Computed values

Ti2SrBaO6 [No. 123] (P4/mmm configuration, 33% heteroatomic pairs) was studied in DFT-PBE (remark: doubtful: the cells may differ in a second way, such as a distortion that only some of them made, so their differences needn't come from the stated change), where its average volume per atom equals 12.7 Å³ per atom. Within MACE-MPA-0+D3(BJ) (machine-learned potential), Al3GaIn2N6 [No. 157] (remark: without LO-TO splitting) is found to have a highest-frequency Γ mode without LO–TO splitting of 728 cm⁻¹. SrLi2SiO4 [No. 152] (+1.12% shear, axes [11-20] and [1-100]) was studied in DFT-PBEsol, where its calculated minimum direct band gap equals 4.907 eV. GaAs (uniaxial [111] strain of +2%) was studied in DFT-PBEsol, where its lowest Γ-point phonon frequency excluding acoustic modes (imaginary reported as negative) equals 254.2 cm⁻¹. RuMoWO9 [No. 99] was studied in PET-OMat-S (machine-learned potential), where its average volume per atom equals 13.8 Å³ per atom. Within HSE06@PBE, LiH2N [No. 113] is found to have a calculated minimum direct band gap of 5.355 eV. Within PET-OMat-S (machine-learned potential), AlPdZrHf [No. 216] is found to have a B0 of 109 GPa. Within WC, cubic TiPbO3 (under 4 GPa) is found to have a harmonic mean of the directional hole effective masses of 0.403 m₀. Ti2CaBaO6 [No. 99] (under biaxial strain of -3% in the (001) plane) was studied in MS2, where its harmonic mean of the directional hole effective masses equals 1.481 m₀. Within PBE+D3(BJ), BiSb3Se6 [R3m] (+2.25% shear strain between [1-100] and [0001]) is found to have a calculated band gap of 0.00 eV. Within DFT-PBEsol, Ga3Nb [No. 139] (under 15 GPa) is found to have a lattice constant a of 3.669 Å, a c-axis lattice parameter of 8.397 Å, a calculated density of 8.876 g/cm3, an avg. NN distance rNN of 2.594 Å, a d_min(Ga–first shell) of 2.594 Å and a longest Ga–neighbour distance in the first coordination sphere of 2.788 Å. As measured, Ga3Nb (I4/mmm) at ambient pressure has a = 3.803 Å. Within DFT-PBEsol, ordered Ge0.5Sn2.5N4 [No. 216] is found to have an electron effective mass m* of 0.10 m₀.